* OH/Mo(111), slab cell with a surface area of 1.2 nm²: rev-vdW-DF2 (remark: the surface itself rearranges; at best metastable in rev-vdW-DF2) mean reaction energy per adsorbate for forming the adlayer from H2O(g) and H2(g), at 14.1 nm⁻² -1.07 eV
* overlayer of N atoms on the mixed Mo/Si termination of tetragonal MoSi2(110), slab cell with a surface area of 1.25 nm²: optB88-vdW//rev-vdW-DF2 (remark: not checked against measurements; the surface itself rearranges; may be far too high, as forms that rebuild the surface were set aside) average formation energy per adsorbate at a coverage of 12.0 nm⁻², relative to gas-phase N2 -0.56 eV, average formation energy per adsorbate at a coverage of 13.6 nm⁻², relative to gas-phase N2 -0.47 eV, average formation energy per adsorbate at a coverage of 16.8 nm⁻², relative to gas-phase N2 -0.22 eV
* Si-terminated (021) surface of C49-TiSi2 (indexed with a < c < b) with a layer of adsorbed O atoms, slab cell with a surface area of 1.36 nm²: optB88-vdW//rev-vdW-DF2 (remark: not checked against measurements; the surface itself rearranges; lies above a mixture of thinner and denser layers in rev-vdW-DF2; may be far too high, as forms that rebuild the surface were set aside) average formation energy per adsorbate at a coverage of 13.3 nm⁻², relative to gas-phase O2 -3.76 eV
* cyclopentadienyl (Cp) adlayer on Ru(10-15), slab cell with a surface area of 1.69 nm²: r2SCAN+rVV10//rev-vdW-DF2 (remark: not checked against measurements) mean reaction energy per adsorbate for forming the adlayer from CH4(g) and H2(g), at 0.6 nm⁻² 3.75 eV, mean reaction energy per adsorbate for forming the adlayer from CH4(g) and H2(g), at 1.2 nm⁻² 3.88 eV, mean reaction energy per adsorbate for forming the adlayer from CH4(g) and H2(g), at 1.8 nm⁻² 3.92 eV, mean reaction energy per adsorbate for forming the adlayer from CH4(g) and H2(g), at 2.4 nm⁻² 3.94 eV, mean reaction energy per adsorbate for forming the adlayer from CH4(g) and H2(g), at 3.0 nm⁻² 4.23 eV, mean reaction energy per adsorbate for forming the adlayer from CH4(g) and H2(g), at 3.5 nm⁻² 4.59 eV
* adlayer of CoCp on Co/Si-terminated CoSi2(110), slab cell with a surface area of 1.21 nm²: rev-vdW-DF2 (remark: not checked against measurements; the program warned about an electronic state) ΔEf per adsorbate at 4.9 nm^-2 vs. Co(s), CH4(g), H2(g), mean 5.66 eV
* atomic I adlayer on Ni/Si-terminated NiSi(111), slab cell with a surface area of 1.16 nm²: optB88-vdW//rev-vdW-DF2 (remark: not checked against measurements) average formation energy per adsorbate at a coverage of 0.9 nm⁻², relative to gas-phase I2 -1.70 eV, average formation energy per adsorbate at a coverage of 1.7 nm⁻², relative to gas-phase I2 -1.71 eV, average formation energy per adsorbate at a coverage of 2.6 nm⁻², relative to gas-phase I2 -1.71 eV, average formation energy per adsorbate at a coverage of 3.5 nm⁻², relative to gas-phase I2 -1.56 eV, average formation energy per adsorbate at a coverage of 4.3 nm⁻², relative to gas-phase I2 -1.49 eV, average formation energy per adsorbate at a coverage of 5.2 nm⁻², relative to gas-phase I2 -1.43 eV